{"formula": "monoclinic hafnium(IV) oxide", "case": "niobium incorporated on the hafnium sublattice (NbHf), charge +1, atom: Hf with 7 O at 2.04 to 2.22 Å, 3.9 Å from the defect", "xc": "r²SCAN ΔSCF", "remark": "such values missed their lab check, which had only other elements; the frozen core may make Hf's shifts 10 to 20% too large", "Hf 4f core-level shift (CLS) referenced to the ideal bulk crystal [eV]": 0.29, "initial-state Hf 4f binding-energy shift with respect to the pristine crystal [eV]": 0.31, "ΔEB(Hf 4f) due to final-state effects (vs. the pristine host) [eV]": -0.02}
{"formula": "interstitial H in amorphous InGaZnO4", "case": "charge -1, as a hydroxyl whose O is bonded to Zn at 1.98 Å, Zn at 2.14 Å, In at 2.36 Å, with the next O 2.44 Å from H", "xc": "DFT-r2SCAN", "remark": "a learned potential made the glass; this method's wavenumbers just missed their lab check", "harmonic O–H bond-stretching wavenumber [cm-1]": 3728, "O–H distance [angstrom]": 0.967, "Bader charge of the hydrogen atom [e]": 0.57}
{"formula": "adsorbed Al(CH3)2 on the Al/Ni-terminated (110) surface of NiAl at a cyclopentadienyl precoverage of 3.7 nm⁻²", "case": "in-plane cell area 1.64 nm²", "xc": "rev-vdW-DF2", "remark": "an adsorbed state may be short-lived", "d_min(Al–Ni), adsorbate Al to surface Ni [angstrom]": 2.39, "shortest bond between an Al atom of the adsorbate and an Al atom of the surface [angstrom]": 3.01, "r_max(Al–C), adsorbate-internal bonds [angstrom]": 2.00, "r_max(C–H), adsorbate-internal bonds [angstrom]": 1.11}
{"formula": "SiH3Cl on Si-terminated Mo3Si(110)", "xc": "r²SCAN+rVV10//rev-vdW-DF2", "remark": "the same calculation in rev-vdW-DF2 missed its lab check on binding energies", "Gibbs adsorption energy within the harmonic approximation at 200 °C and 10 Pa [eV]": -0.44, "Gibbs adsorption energy within the harmonic approximation at 300 °C and 10 Pa [eV]": -0.18, "Gibbs adsorption energy within the harmonic approximation at 400 °C and 10 Pa [eV]": 0.07}
{"formula": "gas-phase dipolar dissociation e⁻ + MoCl2(CO) → MoCl2⁻ + CO⁺ + e⁻", "xc": "ωB97M-V//ωB97X-D3(BJ)", "remark": "not checked against measurements; a ground state's spin is unsure", "thermochemical threshold at 0 K [eV]": 12.84}
{"formula": "reaction Al(EtCp)* → Al* + (EtCp)* on Al/Ir-terminated IrAl(110)", "xc": "r²SCAN+rVV10//rev-vdW-DF2", "remark": "the same calculation in rev-vdW-DF2 missed its lab check; the saddle has no imaginary mode on a rigid slab", "activation energy (Ea) relative to the adsorbed reactant state [eV]": 1.34, "transition-state energy relative to the gas-phase reactant [eV]": -2.81}
{"formula": "gaseous MoO2(OMe)", "case": "name: methoxodioxomolybdenum", "xc": "CCSD(T)//ωB97X-D3(BJ)", "remark": "not checked against measurements", "vertical ionization potential [eV]": 8.78, "adiabatic ionization energy (AIE) [eV]": 8.53, "EA_vert [eV]": 1.59, "adiabatic electron affinity EA_ad [eV]": 1.87, "VDE of the anion [eV]": 1.91}
{"formula": "loss of one H atom from adsorbed CH2CHCCH to the Ru(10-11) surface, leaving CHCHCCH* and H*", "xc": "rev-vdW-DF2", "remark": "this method missed its lab check", "activation energy (Ea) relative to the adsorbed reactant state [eV]": 0.29, "transition-state energy relative to the gas-phase reactant [eV]": -3.95}
{"formula": "tetragonal titanium(II) hydride", "case": "cell and coordinates from the r²SCAN meta-GGA", "xc": "DFT-r2SCAN", "resistivity–mean free path product for transport along a, constant-λ approximation [×10⁻¹⁶ Ω m²]": 16.0, "ρλ along the c axis at constant λ [×10⁻¹⁶ Ω m²]": 14.3, "resistivity times electron mean free path (same λ for all states, from the directional mean of the conductivity) [×10⁻¹⁶ Ω m²]": 15.4}
{"formula": "elementary step SiClN(CH3)2* → SiN(CH3)2* + Cl* at the Co/Si-terminated (100) surface of CoSi", "xc": "rev-vdW-DF2", "remark": "the saddle has no imaginary mode on a rigid slab; an earlier saddle may be higher", "Si–Cl distance in the transition state, breaking bond [angstrom]": 2.74, "Q_ads^TS (Bader, net) [e]": -0.07, "E_ZPE(TS) − E_ZPE(IS) [eV]": -0.06}
{"formula": "gaseous TaCl4(OEt)⁻", "case": "doublet, anion of: tetrachloro(ethoxo)tantalum", "xc": "ωB97X-D3(BJ)", "ZPE [eV]": 2.049}
{"formula": "indium gallium oxide (amorphous, 1 In per 1 Ga)", "case": "O atom (bonded to 2 In and 1 Ga at 1.87 to 2.19 Å), undefected host, quenched structure no. 3", "xc": "DFT-r2SCAN", "remark": "such values missed their lab check; a learned potential made the glass", "¹⁷O quadrupole coupling constant (C_Q) [MHz]": 6.14, "ηQ": 0.19}
{"formula": "gas-phase ion-pair formation e⁻ + AsMe2(SMe) → AsMe(SMe)⁺ + CH3⁻ + e⁻", "xc": "ωB97M-V//ωB97X-D3(BJ)", "remark": "not checked against measurements", "thermochemical threshold at 0 K [eV]": 9.63}
{"formula": "the gas-phase dissociative electron attachment e⁻ + MoO2Cl2(NMe3) → MoO2Cl(NMe3)⁻ + Cl", "xc": "B2GP-PLYP-D3(BJ)//ωB97X-D3(BJ)", "remark": "not checked against measurements; a ground state's spin is unsure", "thermochemical threshold at 0 K [eV]": 2.69}
{"formula": "Ir(111), with a quarter layer of O in fcc hollows (2×2)", "case": "C atom (bonded to 2 C and 2 Co) of intact adsorbed dicobalt hexacarbonyl tert-butylacetylene, coverage 0.98 per nm²", "xc": "RPBE ΔSCF on r²SCAN+rVV10 geometries", "remark": "not checked against measurements; at best metastable, as a reacted form is lower", "core-level C 1s binding-energy shift (relative to C bonded to 2 C and 2 Co in gaseous CCTBA, after adding the adsorbate-free surface's work function) [eV]": -0.74}
{"formula": "an O vacancy holding two H in amorphous In2O3", "case": "mean over sites", "xc": "HISS", "remark": "a learned potential made the glass; not checked against measurements; in r2SCAN it would probably ionise first at some sites", "minimum elementary-step reaction barrier from two metal-coordinated H to one metal-coordinated H plus a hydroxyl (defect charge 0) [eV]": 1.41, "min. hopping barrier (single hop), H moving among metals, charge state 0 [eV]": 0.71}